At the PBEsol level, MoWB (space group Cmcm) shows an E_form of -0.34 eV atom⁻¹.

At the HSE06 level, MgZn2Se2Te (space group Imm2) shows a theoretical E_g of 2.21 eV.

At the HSE06 level, GeSi5N8 (space group F-43m) (-0.8% [111] uniaxial strain) shows a theoretical E_g of 4.81 eV.

According to HSE06, Cu2CrS4 (space group P-42m) (biaxial ε_∥ = -2%, (001) plane) has a theoretical E_g of 1.10 eV.